We ran r2SCAN on Hf5Ru4Pd (P4/mmm) and found that its plasma frequency is 4.04 eV, its root-mean-square Fermi velocity is 4.80 ×10⁵ m/s, its λ × ρ_0 is 15.6 ×10⁻¹⁶ Ω m², its minimum unscreened plasma frequency is 3.95 eV, its ħω_p (max) is 4.22 eV and its ρλ product along the best axis is 13.9 ×10⁻¹⁶ Ω m².
When NiRhP (P4/nmm) is calculated with r2SCAN, the plasma frequency is 3.20 eV, the root-mean-square Fermi velocity is 6.29 ×10⁵ m/s, the λ × ρ_0 is 31.4 ×10⁻¹⁶ Ω m², the minimum unscreened plasma frequency is 3.06 eV, the ħω_p (max) is 3.27 eV and the ρλ product along the best axis is 29.9 ×10⁻¹⁶ Ω m².
We ran r2SCAN on Ag₄Al (I4/m) and found that its plasma frequency is 8.38 eV, its root-mean-square Fermi velocity is 12.7 ×10⁵ m/s, its λ × ρ_0 is 9.22 ×10⁻¹⁶ Ω m², its minimum unscreened plasma frequency is 8.37 eV, its ħω_p (max) is 8.40 eV and its ρλ product along the best axis is 9.10 ×10⁻¹⁶ Ω m².
We ran r2SCAN on Sc₂Ir₃Si₄ (Cmce) and found that its plasma frequency is 3.35 eV, its root-mean-square Fermi velocity is 4.23 ×10⁵ m/s, its λ × ρ_0 is 21.2 ×10⁻¹⁶ Ω m², its minimum unscreened plasma frequency is 2.93 eV, its ħω_p (max) is 3.97 eV and its ρλ product along the best axis is 17.1 ×10⁻¹⁶ Ω m².